## iridium gallium sulfide IrGaS [Pmn2_1, No. 31]
r2SCAN results
E_f: -0.52 eV/atom

## ZrCuSi2 [P4/nmm]
optB88-vdW results
E_f: -0.47 eV/atom